Relaxed structures from a DFT study of the reaction Si-CH3 + H2S → Si-SH + CH4 of one molecule with one Si-CH3 bond in hydrogenated amorphous silicon carbide (SiC:H) with 42% H (modelled as Si40C44H60)

They can include metastable forms, forms that only their symmetry keeps from distorting, and reference structures, such as a clean host or a free molecule. Many lattices were held, and may come from another functional. Learned potentials proposed many of the starting structures, and made any amorphous part.

A cell of the film with the gas or its products, at a minimum along the reaction's path (44 C, 62 H, 1 S and 40 Si atoms), relaxed in r2SCAN+rVV10:
147
Lattice="11.3069 0.6532 0.2007 0.643 11.8084 0.0345 0.1989 0.0314 11.1319" pbc="T T T"
Si 8.982 5.193 0.248
C 4.119 2.856 0.384
H 11.176 6.111 0.441
H 3.036 10.346 0.435
C 10.289 12.076 0.48
H 3.69 1.886 0.615
H 1.668 6.028 0.554
Si 9.134 2.07 0.707
C 7.23 2.205 0.687
Si 5.75 5.412 0.847
H 5.491 6.883 0.836
Si 1.477 8.44 0.796
C 10.877 9.196 0.963
Si 6.594 0.519 1.137
C 10.372 6.023 1.181
H 1.635 4.283 1.269
C 7.494 5.068 1.527
H 5.615 10.2 1.514
H 5.258 0.67 1.729
Si 4.042 4.063 1.779
C 8.221 8.18 1.756
Si 10.103 7.752 1.942
Si 10.073 10.854 1.92
H 10.753 5.372 1.974
H 3.061 1.005 2.071
Si 7.558 3.29 2.199
C 2.24 4.445 2.165
C 9.358 2.752 2.433
C 8.247 11.349 2.446
H 10.147 3.499 2.522
H 2.068 5.449 2.55
C 2.178 8.42 2.52
Si 7.597 6.589 2.592
H 5.05 9.013 2.638
C 5.662 9.914 2.575
H 2.806 7.542 2.717
H 2.798 9.31 2.68
H 1.898 3.73 2.922
Si 7.525 9.665 2.909
C 3.481 1.044 3.079
H 9.457 2.03 3.244
H 0.477 6.15 3.187
Si 4.657 2.554 3.358
H 5.355 5.839 3.386
C 6.574 2.442 3.501
H 5.449 7.585 3.527
H 8.707 6.378 3.569
C 6.031 6.671 3.626
C 11.03 7.551 3.682
Si 0.758 8.481 3.71
C 10.934 10.615 3.661
Si 4.888 11.233 3.702
H 2.633 1.224 3.763
H 11.546 11.507 3.894
Si 7.144 0.685 3.952
H 8.062 4.847 4.461
H 3.848 10.482 4.468
H 3.332 5.497 4.635
H 0.955 4.198 4.841
C 8.075 9.584 4.81
C 6.204 11.854 4.851
H 9.341 1.25 5.072
C 4.53 3.117 5.131
H 1.336 8.629 5.075
Si 9.681 10.627 5.125
Si 6.428 3.296 5.158
C 8.502 0.569 5.257
C 7.475 4.803 5.394
Si 6.612 6.453 5.373
Si 10.422 7.124 5.505
H 1.478 2.693 5.562
Si 3.273 4.379 5.627
C 1.489 3.783 5.708
Si 8.311 7.97 5.742
Si 4.94 1.437 5.903
Si 6.76 10.451 5.929
H 9.481 3.298 5.993
H 11.498 7.846 6.23
H 5.651 9.472 6.181
H 5.49 6.542 6.343
C 6.558 2.07 6.543
Si 8.833 4.476 6.642
S 3.122 0.715 6.721
H 4.099 11.222 6.747
H 3.641 5.007 6.917
C 10.189 5.766 6.949
H 10.971 9.46 6.916
C 10.25 10.28 6.907
Si 7.814 0.791 7.008
H 0.806 11.68 6.954
H 11.077 2.487 7.143
Si 0.435 4.126 7.245
H 2.665 8.006 7.375
C 8.379 8.088 7.613
C 7.462 11.091 7.582
H 5.469 4.21 7.729
Si 11.077 11.608 7.936
Si 6.449 3.119 7.972
C 11.078 3.124 8.032
Si 8.777 9.799 8.035
H 7.405 7.864 8.06
H 11.513 8.391 8.133
H 6.561 6.215 8.226
C 8.084 3.96 8.27
Si 9.687 6.955 8.446
H 0.514 2.027 8.494
C 2.779 7.889 8.465
H 3.224 10.589 8.488
C 9.025 0.944 8.596
H 2.519 4.312 8.558
H 3.838 7.649 8.645
C 1.541 4.794 8.67
H 1.867 1.079 8.92
H 4.706 2.108 8.946
Si 9.464 2.862 8.949
H 3.003 2.409 8.972
C 11.235 7.847 9.049
Si 6.519 11.874 9.112
C 5.763 1.927 9.179
Si 7.336 5.425 9.207
Si 1.642 6.587 9.216
Si 2.387 9.603 9.193
H 5.164 11.271 9.169
C 11.888 10.73 9.35
C 2.477 1.678 9.579
H 1.091 4.329 9.567
H 5.078 4.836 9.796
C 9.153 9.71 9.879
C 8.668 6.471 10.031
H 3.179 1.011 10.073
Si 10.881 9.303 10.142
Si 9.19 11.569 10.229
H 1.872 2.199 10.321
C 6.041 4.692 10.309
H 0.689 0.709 10.376
H 6.748 8.468 10.596
Si 0.875 11.155 10.631
H 3.746 3.305 10.68
C 9.838 3.495 10.709
C 7.374 11.502 10.704
Si 6.018 2.839 10.753
H 10.934 3.613 10.76
Si 8.202 8.264 10.867
H 7.186 10.448 10.906
C 2.158 6.868 11.019
H 3.263 6.87 11.025
C 2.339 10 11.063

A cell of the film after the reaction, with the volatile product taken out (43 C, 58 H, 1 S and 40 Si atoms), relaxed in r2SCAN+rVV10:
142
Lattice="11.3069 0.6532 0.2007 0.643 11.8084 0.0345 0.1989 0.0314 11.1319" pbc="T T T"
Si 8.958 5.225 0.22
C 4.017 2.808 0.272
H 11.148 6.139 0.416
H 3.072 10.338 0.367
C 10.346 12.143 0.425
H 3.627 1.811 0.487
C 7.196 2.238 0.647
H 1.64 6.057 0.572
Si 9.117 2.113 0.672
Si 5.703 5.405 0.811
H 5.419 6.873 0.809
Si 1.474 8.474 0.767
C 10.873 9.238 0.935
Si 6.582 0.547 1.106
C 10.344 6.059 1.157
H 1.557 4.307 1.291
C 7.459 5.094 1.488
H 5.562 10.228 1.524
H 5.238 0.682 1.689
Si 3.977 4.011 1.686
C 8.203 8.215 1.726
Si 10.088 7.791 1.914
Si 10.095 10.904 1.878
H 10.723 5.41 1.953
H 3.013 1.022 2.083
Si 7.526 3.318 2.162
C 2.207 4.438 2.16
C 9.324 2.786 2.4
C 8.246 11.386 2.409
H 10.113 3.535 2.491
C 2.17 8.466 2.493
H 2.087 5.442 2.566
Si 7.574 6.615 2.551
C 5.644 9.946 2.584
H 2.808 7.593 2.688
H 5.05 9.034 2.665
H 2.781 9.362 2.655
H 1.877 3.723 2.923
Si 7.516 9.702 2.881
C 3.455 1.06 3.082
H 0.467 6.186 3.148
H 9.424 2.062 3.21
Si 4.636 2.569 3.32
H 5.352 5.833 3.359
C 6.552 2.464 3.466
H 8.69 6.4 3.521
H 5.414 7.58 3.503
C 6.014 6.678 3.595
C 10.93 10.652 3.633
C 11.02 7.584 3.653
Si 0.749 8.515 3.682
Si 4.855 11.255 3.717
H 2.623 1.253 3.782
Si 7.118 0.714 3.933
H 11.542 11.541 3.878
H 8.084 4.872 4.432
H 3.816 10.521 4.502
H 3.327 5.566 4.648
H 0.949 4.286 4.835
C 8.062 9.618 4.783
C 6.164 11.89 4.862
H 9.314 1.286 5.04
H 1.323 8.656 5.049
C 4.525 3.168 5.086
Si 6.425 3.327 5.12
Si 9.669 10.657 5.092
C 8.484 0.595 5.228
Si 6.614 6.468 5.34
C 7.489 4.823 5.36
H 1.462 2.753 5.503
Si 10.415 7.144 5.481
Si 3.271 4.426 5.614
C 1.483 3.836 5.684
Si 8.302 7.998 5.713
Si 4.92 1.499 5.909
Si 6.743 10.478 5.916
H 9.493 3.309 5.994
H 11.492 7.867 6.203
H 5.65 9.484 6.17
H 5.497 6.543 6.316
C 6.558 2.11 6.509
Si 8.834 4.493 6.623
S 3.114 1.007 6.935
H 3.638 5.021 6.921
C 10.188 5.782 6.939
H 10.953 9.475 6.884
C 10.239 10.301 6.872
H 0.8 11.693 6.889
Si 7.803 0.82 6.98
H 11.123 2.482 7.149
Si 0.441 4.137 7.237
H 4.029 11.523 7.222
H 2.673 7.948 7.359
C 8.371 8.113 7.585
C 7.452 11.12 7.561
H 5.478 4.247 7.692
Si 6.439 3.144 7.944
Si 11.08 11.627 7.888
C 11.121 3.124 8.034
H 7.398 7.885 8.032
Si 8.77 9.827 8.006
H 11.526 8.387 8.112
H 6.551 6.23 8.197
C 8.084 3.975 8.253
Si 9.678 6.978 8.425
H 3.252 10.529 8.412
H 0.577 2.038 8.498
C 2.779 7.853 8.452
C 9.032 0.968 8.557
H 2.493 4.246 8.6
H 3.837 7.619 8.645
C 1.531 4.771 8.69
H 4.646 2.117 8.9
Si 9.479 2.884 8.925
C 11.236 7.857 9.033
C 5.711 1.946 9.128
Si 2.393 9.58 9.144
Si 6.507 11.897 9.092
Si 7.32 5.44 9.183
Si 1.635 6.571 9.221
H 5.159 11.278 9.189
C 11.905 10.753 9.3
H 1.038 4.317 9.57
H 5.044 4.857 9.752
C 9.16 9.742 9.846
C 8.646 6.501 10.005
Si 10.887 9.334 10.11
H 0.918 0.731 10.174
Si 9.208 11.609 10.187
C 6.004 4.7 10.267
H 3.642 3.223 10.545
Si 0.949 11.22 10.544
H 6.74 8.51 10.563
Si 5.963 2.845 10.702
C 9.828 3.535 10.683
C 7.392 11.537 10.671
H 10.924 3.644 10.756
Si 8.192 8.298 10.837
H 7.206 10.483 10.872
C 2.141 6.881 11.023
H 3.246 6.872 11.034
C 2.36 10.012 11.007

A cell of the film after the gas was taken out (44 C, 60 H and 40 Si atoms), relaxed in r2SCAN+rVV10:
144
Lattice="11.3069 0.6532 0.2007 0.643 11.8084 0.0345 0.1989 0.0314 11.1319" pbc="T T T"
C 1.987 6.861 0.053
C 4.047 2.818 0.443
Si 8.998 5.226 0.39
H 3.111 10.35 0.524
H 11.19 6.14 0.584
C 10.383 12.145 0.595
H 3.651 1.823 0.656
H 1.687 6.068 0.734
Si 9.152 2.113 0.842
C 7.23 2.24 0.817
Si 1.515 8.485 0.927
Si 5.744 5.407 0.983
H 5.462 6.875 0.978
C 10.913 9.241 1.1
Si 6.62 0.548 1.278
C 10.385 6.06 1.324
H 1.599 4.343 1.478
C 7.5 5.095 1.658
H 5.595 10.223 1.696
H 5.273 0.681 1.855
Si 4.019 4.016 1.862
C 8.243 8.215 1.896
Si 10.13 10.905 2.047
H 10.763 5.412 2.121
Si 10.129 7.793 2.081
H 3.061 1.021 2.246
Si 7.563 3.319 2.333
C 2.255 4.46 2.343
C 9.361 2.786 2.571
C 8.283 11.386 2.58
H 10.149 3.534 2.66
Si 7.615 6.616 2.722
C 2.208 8.482 2.655
H 2.15 5.462 2.757
H 2.858 7.618 2.848
H 5.085 9.033 2.842
H 2.807 9.385 2.82
C 5.679 9.945 2.757
H 1.922 3.744 3.103
Si 7.554 9.702 3.052
C 3.496 1.062 3.248
H 0.508 6.187 3.316
H 9.46 2.061 3.38
Si 4.677 2.572 3.495
H 5.392 5.832 3.528
C 6.591 2.463 3.637
H 8.731 6.4 3.692
H 5.454 7.579 3.674
C 6.054 6.677 3.765
C 11.061 7.584 3.82
Si 0.787 8.517 3.847
C 10.965 10.652 3.801
H 2.653 1.264 3.933
Si 4.899 11.259 3.888
H 11.575 11.542 4.045
Si 7.149 0.714 4.106
H 8.12 4.867 4.601
H 3.851 10.536 4.676
H 3.352 5.571 4.846
H 0.992 4.232 5.01
C 8.098 9.617 4.953
C 6.2 11.896 5.034
H 9.345 1.287 5.21
H 1.364 8.657 5.214
C 4.562 3.164 5.256
Si 6.458 3.32 5.293
Si 9.703 10.656 5.26
C 8.518 0.592 5.399
C 7.525 4.819 5.529
Si 6.653 6.465 5.51
Si 10.453 7.145 5.647
H 1.52 2.724 5.715
Si 3.313 4.415 5.794
C 1.53 3.811 5.871
Si 8.339 7.997 5.881
Si 4.94 1.493 6.113
Si 6.773 10.479 6.084
H 9.532 3.307 6.166
H 2.658 0.722 6.349
H 5.688 9.479 6.336
H 11.531 7.867 6.372
H 5.534 6.542 6.485
C 6.595 2.111 6.681
Si 8.868 4.49 6.792
C 10.273 10.3 7.04
Si 7.835 0.821 7.149
C 3.442 0.961 7.081
H 3.678 4.997 7.108
C 10.226 5.78 7.108
H 10.988 9.475 7.053
H 0.831 11.694 7.054
H 11.158 2.484 7.324
Si 0.477 4.138 7.412
H 2.71 7.958 7.516
H 3.052 1.757 7.725
C 7.486 11.118 7.733
H 4.226 11.873 7.719
C 8.41 8.112 7.754
H 5.514 4.244 7.872
Si 6.476 3.14 8.116
Si 11.111 11.627 8.056
C 11.161 3.124 8.21
H 7.436 7.883 8.2
Si 8.805 9.826 8.175
H 11.561 8.391 8.277
C 8.121 3.973 8.425
H 6.589 6.228 8.366
H 3.251 10.565 8.534
Si 9.716 6.978 8.593
C 2.817 7.869 8.609
C 9.066 0.969 8.727
H 0.61 2.032 8.677
H 2.532 4.256 8.779
H 3.876 7.637 8.801
C 1.568 4.779 8.862
H 4.67 2.127 9.087
Si 9.515 2.883 9.098
C 11.275 7.86 9.199
C 5.734 1.941 9.299
Si 2.429 9.601 9.292
Si 6.548 11.888 9.269
Si 7.358 5.439 9.353
Si 1.677 6.584 9.384
H 5.207 11.258 9.389
C 11.935 10.756 9.467
H 1.074 4.335 9.746
H 5.082 4.863 9.925
C 9.196 9.742 10.015
C 8.685 6.501 10.174
H 0.947 0.737 10.337
Si 10.924 9.336 10.276
C 6.042 4.701 10.438
Si 9.249 11.609 10.357
H 3.675 3.243 10.72
H 6.778 8.511 10.734
Si 0.983 11.224 10.708
C 7.436 11.538 10.845
Si 5.995 2.846 10.874
C 9.866 3.535 10.854
H 10.962 3.642 10.928
Si 8.23 8.299 11.007
H 7.249 10.483 11.047
H 3.291 6.885 11.194
C 2.401 10.022 11.162

A cell of the film with the gas or its products, at a minimum along the reaction's path (44 C, 62 H, 1 S and 40 Si atoms), relaxed in r2SCAN+rVV10:
147
Lattice="11.2553 -0.079 0.1815 -0.0796 11.4437 -0.0946 0.1815 -0.0948 11.2771" pbc="T T T"
C 0.824 3.049 0.034
Si 0.397 6.838 0.001
C 2.012 5.96 0.308
C 6.628 2.891 0.397
H 9.575 5.617 0.529
C 1.704 0.144 0.582
H 3.344 3.64 0.735
H 1.81 8.901 0.655
Si 1.995 4.23 0.924
H 2.705 6.54 0.926
Si 7.898 1.619 0.971
C 9.385 2.835 1.037
H 4.36 10.081 0.974
Si 8.823 8.052 1.088
H 4.485 1.695 1.178
Si 11.028 11.31 1.17
H 6.403 3.541 1.258
Si 11.032 2.102 1.548
C 10.687 7.749 1.467
H 8.956 3.693 1.571
H 7.861 5.741 1.65
H 6.657 7.02 1.648
C 8.047 9.741 1.57
H 11.185 8.681 1.742
H 6.981 9.503 1.71
C 7.693 6.793 1.911
Si 2.392 0.788 2.233
C 4.218 1.425 2.201
H 10.702 7.141 2.382
H 5.401 10.367 2.513
C 7.41 0.965 2.736
H 4.133 4.176 2.683
C 1.705 4.679 2.746
H 9.672 4.972 2.664
H 0.776 5.264 2.718
C 0.89 1.925 2.814
Si 5.562 0.348 3.014
H 2.479 5.409 3.002
H 7.768 6.894 2.994
Si 8.518 10.925 2.995
C 10.461 10.858 2.955
Si 4.34 2.896 3.39
H 8.575 3.365 3.432
H 2.131 10.119 3.738
C 2.042 11.21 3.731
H 9.682 8.207 3.769
Si 7.569 2.419 3.914
Si 1.473 3.25 3.898
S 9.989 5.419 3.889
Si 0.395 0.565 3.983
H 8.703 5.59 4.236
C 5.902 3.133 4.337
H 6.147 5.901 4.338
Si 10.177 9.499 4.295
H 6.998 8.255 4.6
C 3.028 2.497 4.67
C 5.059 0.351 4.847
C 8.67 10.441 4.837
Si 3.184 0.616 5.091
H 3.336 5.442 5.098
H 5.229 10.803 5.133
Si 5.778 4.771 5.237
H 0.879 8.567 5.324
Si 7.64 9.123 5.63
Si 5.907 1.811 5.7
C 7.867 1.895 5.687
Si 0.158 3.138 5.789
H 10.219 6.666 5.844
C 11.218 9.025 5.793
C 11.018 1.12 5.907
C 3.996 5.005 5.86
Si 9.153 0.528 6.062
H 0.273 10.002 6.158
Si 3.305 3.306 6.303
H 10.115 5.083 6.342
H 4.428 8.386 6.468
H 6.255 11.014 6.606
Si 8.274 3.423 6.741
C 10.029 4.058 6.702
H 4.046 5.734 6.673
C 6.841 4.764 6.792
Si 10.213 7.763 6.838
C 6.586 10.006 6.795
C 2.608 0.285 6.909
H 2.512 9.024 6.891
C 4.838 2.38 7.149
C 1.583 3.091 7.086
C 8.413 8.146 7.114
Si 1.082 1.258 7.251
H 2.782 7.23 7.456
Si 5.258 9.046 7.51
Si 7.305 6.522 7.708
H 10.273 4.091 7.773
H 0.183 6.163 7.809
Si 2.651 10.132 7.849
C 8.807 0.079 7.855
Si 4.006 0.904 8.034
H 1.353 3.651 8.001
H 7.955 0.722 8.14
H 8.33 2.798 8.085
Si 5.76 3.742 8.092
Si 7.889 9.899 8.081
H 2.36 5.814 8.347
C 10.975 7.008 8.384
H 10.512 9.839 8.394
C 4.418 10.52 8.374
H 9.609 0.375 8.521
C 2.711 6.85 8.482
C 5.921 7.571 8.568
H 8.32 4.491 8.787
C 0.53 0.911 9.034
H 6.647 3.022 9.02
C 8.176 5.534 9.062
H 3.07 2.707 9.163
Si 4.446 6.606 9.246
Si 1.197 7.756 9.226
H 3.686 4.353 9.263
C 4.702 4.759 9.257
H 10.874 1.417 9.391
C 1.609 9.613 9.352
Si 11.281 10.511 9.474
C 3.339 1.735 9.595
H 10.19 3.108 9.555
Si 9.678 6.387 9.654
C 7.182 10.009 9.876
H 7.553 5.519 9.971
H 9.295 8.656 10.02
Si 5.378 10.645 9.975
Si 7.008 8.175 10.094
H 5.103 4.5 10.248
H 4.151 1.961 10.291
H 5.604 0.624 10.438
Si 1.735 1.419 10.472
C 8.806 7.795 10.473
H 2.625 5.847 10.587
H 4.367 6.98 10.669
H 7.293 3.417 10.915
Si 10.614 3.565 10.905
C 10.502 5.4 11.006
Si 2.455 9.914 11.05
C 10.276 10.421 11.032
H 4.489 8.683 11.097
H 10.421 9.357 11.244
C 4.309 9.76 11.204
Si 8.387 10.714 11.245
H 5.868 2.444 11.259
H 6.239 7.746 11.276

A cell of the film with the gas or its products, at a minimum along the reaction's path (44 C, 62 H, 1 S and 40 Si atoms), relaxed in r2SCAN+rVV10:
147
Lattice="11.2553 -0.079 0.1815 -0.0796 11.4437 -0.0946 0.1815 -0.0948 11.2771" pbc="T T T"
C 0.974 2.963 0.017
Si 0.583 6.743 0.002
H 6.269 7.735 0.07
C 6.811 2.791 0.331
C 2.192 5.868 0.317
H 9.762 5.527 0.522
C 1.875 0.064 0.574
H 1.946 8.823 0.638
H 3.44 3.537 0.846
H 2.888 6.432 0.946
Si 8.085 1.562 0.971
Si 2.097 4.151 0.953
H 4.523 9.982 0.971
Si -0.057 11.307 0.99
C 9.554 2.785 1.051
H 6.602 3.5 1.147
Si 9.046 7.99 1.108
H 4.637 1.663 1.176
Si 11.188 2.02 1.532
C 10.884 7.606 1.528
H 9.163 3.655 1.598
C 8.22 9.656 1.592
H 0.149 8.58 1.697
H 7.162 9.383 1.729
S 7.855 6.384 1.973
Si 2.558 0.714 2.226
C 4.376 1.39 2.2
H 10.858 6.92 2.386
H 3.43 8.311 2.461
H 5.596 10.35 2.466
C 7.592 0.933 2.738
H 4.205 4.164 2.739
C 1.661 4.604 2.747
H 0.61 4.949 2.722
C 1.053 1.833 2.793
Si 5.732 0.319 3.004
H 2.262 5.478 3.018
H 4.548 7.044 3.044
C 10.622 10.774 2.954
Si 8.682 10.866 3.004
H 8.472 6.43 3.168
C 3.89 7.864 3.345
Si 4.48 2.863 3.391
H 8.751 3.389 3.501
C 2.203 11.141 3.731
H 9.856 8.127 3.799
H 2.3 10.052 3.753
Si 7.733 2.394 3.918
Si 1.624 3.152 3.888
H 4.479 8.616 3.874
Si 0.553 0.486 3.973
H 3.11 7.487 4.012
C 6.052 3.094 4.324
H 6.26 5.869 4.341
Si 10.335 9.439 4.309
H 7.168 8.171 4.596
C 3.181 2.435 4.67
C 5.216 0.295 4.835
C 8.818 10.374 4.84
Si 3.34 0.555 5.087
H 9.978 4.664 5.076
H 3.482 5.391 5.096
H 5.403 10.753 5.126
Si 5.917 4.731 5.231
H 1.058 8.556 5.337
Si 7.798 9.044 5.629
C 0.126 9.064 5.622
Si 6.045 1.764 5.686
C 7.992 1.832 5.692
Si 0.278 3.061 5.717
H 10.403 6.621 5.766
C 11.149 1.052 5.896
C 4.131 4.946 5.863
C 10.071 4.137 6.032
Si 9.285 0.465 6.066
H 0.404 9.966 6.178
Si 3.423 3.258 6.302
H 4.593 8.273 6.517
Si 8.46 3.424 6.616
H 6.407 10.926 6.612
H 4.185 5.675 6.677
C 7 4.715 6.771
H 10.342 4.896 6.773
Si 10.391 7.68 6.806
C 6.742 9.918 6.801
C 2.756 0.231 6.908
H 2.69 8.957 6.877
C 4.969 2.333 7.139
C 1.655 3.05 7.068
C 8.59 8.074 7.106
Si 1.212 1.195 7.242
H 2.984 7.109 7.481
Si 5.424 8.96 7.537
Si 7.484 6.461 7.702
H 0.364 6.073 7.814
Si 2.814 10.066 7.839
C 8.95 0.016 7.862
Si 4.161 0.843 8.029
H 8.845 2.91 7.955
H 1.435 3.587 8
Si 5.967 3.659 8.061
Si 8.054 9.82 8.085
H 8.101 0.661 8.156
H 2.55 5.705 8.39
C 11.157 6.93 8.367
H 10.655 9.75 8.406
C 4.578 10.455 8.374
H 9.763 0.31 8.516
C 2.907 6.742 8.512
C 6.105 7.493 8.603
H 8.578 4.449 8.702
H 6.943 2.876 8.857
C 0.68 0.826 9.031
C 8.385 5.471 9.023
H 3.203 2.641 9.143
Si 1.381 7.669 9.222
C 5 4.664 9.316
Si 4.648 6.5 9.277
C 1.776 9.529 9.339
Si 0.187 10.502 9.291
H 11.025 1.329 9.403
H 10.341 3.036 9.544
H 4.025 4.192 9.471
C 3.49 1.676 9.584
Si 9.868 6.315 9.654
H 7.762 5.391 9.928
C 7.35 9.921 9.893
Si 5.536 10.557 9.983
Si 7.183 8.085 10.137
H 9.461 8.577 10.056
H 4.298 1.919 10.28
H 5.53 4.489 10.264
H 5.747 0.531 10.464
Si 1.892 1.343 10.465
C 8.99 7.706 10.508
H 2.816 5.738 10.601
H 4.559 6.87 10.701
H 7.479 3.263 10.809
Si 10.77 3.492 10.894
C 10.688 5.322 10.991
Si 2.616 9.832 11.039
C 10.453 10.32 11.044
H 4.647 8.579 11.1
H 6.049 2.32 11.22
C 4.468 9.657 11.202
H 10.618 9.257 11.251
Si 8.561 10.634 11.258

A cell of the film after the reaction, with the volatile product taken out (43 C, 58 H, 1 S and 40 Si atoms), relaxed in r2SCAN+rVV10:
142
Lattice="11.2553 -0.079 0.1815 -0.0796 11.4437 -0.0946 0.1815 -0.0948 11.2771" pbc="T T T"
C 0.975 2.964 0.019
Si 0.582 6.743 0.002
H 6.271 7.733 0.066
C 6.812 2.791 0.331
C 2.192 5.869 0.318
H 9.76 5.526 0.519
C 1.876 0.064 0.575
H 1.951 8.823 0.649
H 3.441 3.537 0.846
H 2.888 6.436 0.947
Si 8.084 1.561 0.971
Si 2.098 4.152 0.954
H 4.521 9.97 0.973
Si -0.055 11.307 0.99
C 9.555 2.783 1.052
H 6.603 3.5 1.146
Si 9.045 7.99 1.106
H 4.64 1.659 1.177
Si 11.189 2.019 1.534
C 10.882 7.605 1.527
H 9.164 3.653 1.599
C 8.22 9.657 1.591
H 0.146 8.579 1.697
H 7.162 9.385 1.729
S 7.852 6.385 1.969
Si 2.56 0.713 2.226
C 4.377 1.386 2.201
H 10.854 6.919 2.385
H 5.586 10.34 2.482
C 7.59 0.93 2.738
H 4.204 4.159 2.737
C 1.661 4.604 2.749
H 0.609 4.946 2.724
C 1.055 1.83 2.793
Si 5.73 0.314 3.008
H 2.26 5.479 3.023
C 10.623 10.772 2.953
Si 8.682 10.866 3.004
H 8.477 6.418 3.16
Si 4.48 2.86 3.392
H 8.75 3.387 3.499
H 2.31 10.046 3.748
C 2.208 11.137 3.73
H 9.854 8.128 3.799
Si 7.731 2.393 3.917
Si 1.624 3.15 3.889
Si 0.555 0.483 3.973
C 6.051 3.095 4.324
H 6.241 5.874 4.333
Si 10.335 9.438 4.309
H 7.166 8.175 4.598
C 3.181 2.433 4.671
C 5.216 0.296 4.839
C 8.82 10.375 4.84
Si 3.342 0.554 5.09
H 9.981 4.663 5.073
H 3.477 5.402 5.102
H 5.402 10.754 5.127
Si 5.913 4.735 5.227
H 1.058 8.553 5.338
Si 7.796 9.047 5.63
C 0.127 9.063 5.622
Si 6.045 1.766 5.687
C 7.992 1.833 5.692
Si 0.278 3.06 5.717
H 10.399 6.621 5.766
C 11.15 1.05 5.896
C 4.128 4.949 5.864
C 10.072 4.137 6.03
Si 9.285 0.465 6.066
H 0.405 9.965 6.178
Si 3.422 3.259 6.301
H 4.594 8.282 6.51
Si 8.46 3.426 6.613
H 6.409 10.931 6.613
H 4.186 5.671 6.683
C 6.999 4.719 6.766
H 10.343 4.896 6.771
Si 10.39 7.68 6.806
C 6.744 9.923 6.803
C 2.756 0.231 6.91
H 2.687 8.957 6.884
C 4.968 2.335 7.139
C 1.654 3.05 7.069
C 8.59 8.076 7.106
Si 1.212 1.195 7.243
H 2.983 7.109 7.481
Si 5.424 8.964 7.535
Si 7.484 6.464 7.7
H 0.364 6.074 7.813
Si 2.814 10.067 7.844
C 8.952 0.018 7.862
Si 4.162 0.845 8.03
H 8.844 2.913 7.952
H 1.434 3.588 8.001
Si 5.967 3.662 8.059
Si 8.055 9.822 8.085
H 8.104 0.663 8.156
H 2.55 5.705 8.391
C 11.157 6.931 8.366
H 10.657 9.751 8.406
C 4.579 10.457 8.377
H 9.765 0.312 8.515
C 2.906 6.742 8.513
C 6.104 7.495 8.599
H 8.578 4.451 8.699
H 6.944 2.879 8.854
C 0.682 0.826 9.032
C 8.385 5.472 9.02
H 3.203 2.642 9.144
Si 1.38 7.669 9.223
C 5.001 4.666 9.314
Si 4.648 6.502 9.276
C 1.776 9.529 9.343
Si 0.188 10.502 9.293
H 11.027 1.329 9.404
H 10.34 3.034 9.546
H 4.027 4.193 9.47
C 3.491 1.677 9.585
Si 9.868 6.315 9.653
H 7.761 5.391 9.925
C 7.351 9.922 9.893
Si 5.536 10.557 9.985
Si 7.183 8.086 10.134
H 9.462 8.577 10.053
H 4.299 1.921 10.28
H 5.532 4.492 10.263
H 5.746 0.531 10.469
Si 1.893 1.343 10.466
C 8.99 7.707 10.505
H 2.817 5.74 10.602
H 4.56 6.87 10.699
H 7.48 3.261 10.808
Si 10.77 3.49 10.895
C 10.688 5.321 10.99
Si 2.617 9.829 11.044
C 10.453 10.32 11.044
H 4.647 8.576 11.093
H 6.05 2.321 11.22
C 4.469 9.653 11.202
H 10.618 9.257 11.251
Si 8.562 10.635 11.258
